## Au$_3$Ir (I4/mmm)
RPA@r²SCAN results
ΔH$_f$: 0.37 eV per atom

## CuHfSc$_2$ (P4/mmm), +1% uniaxial strain along [001]
r²SCAN results
mean lateral strain ε$_{lat}$: -0.308 %

## Ga$_4$NSb$_3$ (Pmm2)
HSEsol results
min. optical phonon freq. at Γ (imag. as negative): -52.68 cm⁻¹

## CaPd2PSi (I4mm)
HISS results
density of states N(E) averaged over approximately E$_F$ ± 0.2 eV: 0.298 states/eV per atom

## AsBiMg$_2$Sr (P3m1), on the lattice of CaMg2AsBi
GGA-PBEsol results
min. optical phonon freq. at Γ (imag. as negative): 82.90 cm⁻¹

## MgRhSb (F$\bar{4}$3m)
HSE results
calculated band gap: 0.00 eV

## As$_2$Cu$_2$EuSr (P$\bar{3}$m1)
GGA-PBEsol results
ΔH$_f$: -0.85 eV per atom

## Pb3Sn3S2Se4 (P-3m1), +2.25% uniaxial strain along [1-100]
SG4 results
min. optical phonon freq. at Γ (imag. as negative): 31.67 cm⁻¹

## AsNa$_2$Rb (R$\bar{3}$m)
SevenNet-0 (machine-learned potential) results
remark: doubtful: it relaxed to a cell whose proportions differ from the given one's by over 8%
cell volume per atom: 33.1 Å3/atom

## FrKF2 (R-3m), -3.6% biaxial strain in the (0001) plane, other dimensions held
r²SCAN+SOC results
strain energy per atom: 13.96 meV atom⁻¹
half-trace of the in-plane stress tensor (compression negative): -2.865 GPa

## HfZr$_2$ (P6/mmm)
r²SCAN results
min. optical phonon freq. at Γ (imag. as negative): 105.8 cm⁻¹
phonon-limited basal-plane resistivity at 300 K: 35.72 μΩ·cm
phonon-limited electrical resistivity ρ$_c$ at 300 K: 29.32 μΩ·cm
electron-phonon coupling parameter: 0.425
electronic MFP λ$_e$ (T = 300 K): 5.036 nm

## BaCaMo$_2$N$_2$ (P$\bar{4}$m2)
PET-MAD-S 1.6 (machine-learned potential) results
min. optical phonon freq. at Γ (imag. as negative): 96.07 cm⁻¹

## AlCoRu (Cmcm)
DFT-LDA results
magnetic moment: 0.60 μ_B/atom

## AgCa$_2$Rh$_2$ (Immm)
optB88-vdW results
density of states N(E) averaged over approximately E$_F$ ± 0.2 eV: 0.853 states/eV per atom

## Fe2B (C2/m)
HSE results
ΔH$_f$: -0.13 eV per atom
observed: Fe2B (tetragonal, I4/mcm): formation enthalpy = -71.2 kJ/mol

## H2HgF4 (C2/m), at 1.5 GPa
GW (G0W0 from HSE06) results
calculated band gap: 6.22 eV